Crystal, Symmetry, Case, experiment, Functional, Conduction band minimum below the vacuum level [eV]
(100)-oriented ferroelectric orthorhombic ZrO2 surface, -, film 10.6 angstroms in thickness, ZrO2 (phase not stated): electron affinity = 2.07 eV, DFT-PBEsol, 3.38
Bi2 O4 Sr1, -, ultrathin sheet, -, rSCAN, 1.86
(11-20)-oriented Al1 As1 Ga2 P2 surface, P3m1, film 3.9 angstroms in thickness, -, HSE06@PBE, 3.46
(11-20)-oriented ordered In0.5Ga0.5Te surface, R-3m, film 4.2 angstroms in thickness, -, DFT-PBE, 4.57
(110)-oriented zircon-type HfSiO4 surface, -, film 4.6 angstroms in thickness, -, DFT-PBEsol, 3.82
(11-20)-oriented layered α-LiAlO2 surface, -, film 9.8 angstroms in thickness, -, rSCAN, 2.02
(010)-oriented ordered NbAs0.5P0.5 surface, Imm2, film 3.4 angstroms in thickness, -, revPBE, 4.68
In1 P1, -, "(110) thin film, roughly 8 angstroms thick", -, HSE03, 3.74
(101)-oriented Bi2 O2 S1 surface, I4/mmm, film 10.9 angstroms in thickness, -, r2SCAN+D3(BJ), 2.84
(001)-oriented Al1 In1 O3 surface, C2/m, film 17.6 angstroms in thickness, -, PBE+D3(BJ), 5.33
(11-20)-oriented As1 Ga1 In1 N1 surface, R3m, film 5.7 angstroms in thickness, -, DFT-r2SCAN, 4.66
1T-SnSe2, -, "ultrathin sheet, 2L", SnSe2 (P-3m1): electron affinity = 5.18 eV (n-type), PBEsol+D3(BJ), 5.37